DFT results

At the rSCAN level, Pb2ZrTiO6 (P4mm) (remark: doubtful: it includes the strain energy of another functional's geometry) shows an energy relative to the Pmm2 structure of -8.98 meV/atom.